gas-phase reaction AlMe2(tBu) → AlMe2 + tBu | a collision-limit estimate on r²SCAN-D4//PBE0-D3(BJ) (remark: not checked against measurements) | upper-bound log10 k(p→∞) at 200 °C, with k in s⁻¹: -9.0 | upper-bound log10 k(p→∞) at 300 °C, with k in s⁻¹: -4.1 | upper-bound log10 k(p→∞) at 400 °C, with k in s⁻¹: -0.7
wurtzite Al0.75Sc0.25N with carbon and oxygen impurities occupying 4.17% and 4.17% of the anion sublattice, respectively, stress-free, one quasi-random Al36Sc12C2N44O2 cell | DFT-HSE06 | longitudinal sound velocity v33^D: 9.19 km s⁻¹
a-HfO2 with 6.7 F/nm², reaction Hf(py)* + 4 F* → Hf vacancy + HfF4(py)(g) (py = pyridine) at a top Hf atom (originally bonded to 5 F and 1 O), 1.19 nm² cell | HSE06-D3(BJ)//r²SCAN+rVV10 (remark: not checked against measurements; a state may be metastable; one patch of a glass that a learned potential made; the surface is metastable, as it has a lower form) | energy to desorb the etch product: 4.14 eV
dissociation of MoO(HCl)(NH)Cl* into MoO(NH)Cl* and HCl* on Mo/N-terminated β-Mo2N(001) | harmonic transition-state theory on rev-vdW-DF2 (remark: this method missed its lab check on barriers) | log10 of the forward rate constant in s⁻¹ at 200 °C: 11.1 | log10 of the forward rate constant in s⁻¹ at 300 °C: 11.5 | log10 of the forward rate constant in s⁻¹ at 400 °C: 11.7 | log10 kb (s⁻¹ per site, unit coverages) at 300 °C: 10.3
cubic gallium arsenide (F-43m), (111) intrinsic stacking fault | LDA on r²SCAN geometries | electron potential-energy step across the fault, towards the cation face: -0.008 eV
the reaction CoCl2* + SiCl3* → CoCl* + SiCl4* on Si-terminated CoSi2(111) | harmonic transition-state theory on RPBE//rev-vdW-DF2 (remark: further bonds break past the saddle) | log10 of the forward rate constant in s⁻¹ at 200 °C, per site at unit coverages: -0.2 | log10 of the forward rate constant in s⁻¹ at 300 °C, per site at unit coverages: 2.1 | log10 of the forward rate constant in s⁻¹ at 400 °C, per site at unit coverages: 3.7 | log10 kb (s⁻¹ per site, unit coverages) at 300 °C: 4.2
TaP (I41md), free-standing 0.66 nm thick (100) film, 4 atomic layers, 300 K, current along [001] | DFT-r2SCAN (remark: not checked against measurements) | ballistic electrical conductance per unit width with a rigid -0.2 eV shift of the Fermi level: 1.60 G₀/nm | ballistic electrical conductance per unit width with a rigid -0.1 eV shift of the Fermi level: 1.23 G₀/nm | ballistic electrical conductance per unit width with a rigid +0.1 eV shift of the Fermi level: 2.13 G₀/nm | ballistic electrical conductance per unit width with a rigid +0.2 eV shift of the Fermi level: 2.77 G₀/nm
adsorbed Ru(PF2)(PF3)2 on Ru(0001) | rev-vdW-DF2 | minimum Ru-Ru bond length between adsorbate and surface: 2.55 Å | smallest bond length between P of the adsorbate and Ru of the surface: 2.33 Å | d_max(Ru-P) within the adsorbate: 2.28 Å | d_max(F-P) within the adsorbate: 1.62 Å
reaction Al(CH3CH(CH2)CH3)(dmap)* → Al(dmap)* + CH3CH(CH2)CH3* on Al/Ni-terminated NiAl(110), dmap: 1-dimethylamino-2-propoxide | harmonic transition-state theory on optB88-vdW//rev-vdW-DF2 (remark: the same calculation in rev-vdW-DF2 missed its lab check on barriers) | log10 of the forward rate constant in s⁻¹ at 200 °C: 1.0 | log10 of the forward rate constant in s⁻¹ at 300 °C: 3.0 | log10 of the forward rate constant in s⁻¹ at 400 °C: 4.5 | log10 kb (s⁻¹ per site, unit coverages) at 300 °C: 10.3
Si(001)-(2×1):H surface, apart from the reacting sites, reaction Si2H6(g) → SiH3* + SiH3* (dissociative adsorption) at neighbouring atoms of two dimers in one row (bare Ge and bare Ge), 2.36 nm² cell | transition-state theory on RPBE//r²SCAN+rVV10 (remark: r2SCAN+rVV10 missed its lab check on barriers) | log10 r (r in s⁻¹ per free site), from the gas phase at 1 Torr and 400 °C: -3.5 | log10 r (r in s⁻¹ per free site), from the gas phase at 1 Torr and 600 °C: -2.3 | log10 r (r in s⁻¹ per free site), from the gas phase at 1 Torr and 800 °C: -1.5 | log10 r (r in s⁻¹ per free site), from the gas phase at 1 Torr and 1000 °C: -1.0
AuGa (Pnma), r2SCAN structure, axes b < a < c | DFT-r2SCAN | ρ₀λ product along a (constant mean free path approximation): 9.41 ×10⁻¹⁶ Ω m² | ρλ along the b axis at constant λ: 14.9 ×10⁻¹⁶ Ω m² | (ρ₀λ)_c, constant mean free path: 18.8 ×10⁻¹⁶ Ω m² | ρλ product (constant mean free path, from the direction-averaged conductivity): 13.3 ×10⁻¹⁶ Ω m²
a-Si3N4 with an areal density of 4.3 per nm² for NH2 and 4.3 per nm² for NH, reaction tBuCOOH → O2CtBu* + H* (by O-H scission, opening one of the surface's Si-N bonds; tBuCOOH = pivalic acid), 1.16 nm² cell, gas at 10 Pa | transition-state theory on r²SCAN+rVV10 (remark: this method missed its lab check on sticking probabilities; its edge-sharing tetrahedra may be unusually reactive; one patch of a glass that a learned potential made; the product can fall back, so it assumes a further step that takes 1 s; the slab has a lower form) | common logarithm of the net per-site reaction rate in s⁻¹ at 150 °C, competition from other reactions ignored: 2.4 | common logarithm of the net per-site reaction rate in s⁻¹ at 250 °C, competition from other reactions ignored: -0.7 | common logarithm of the net per-site reaction rate in s⁻¹ at 350 °C, competition from other reactions ignored: -2.7 | common logarithm of the net per-site reaction rate in s⁻¹ at 450 °C, competition from other reactions ignored: -4.2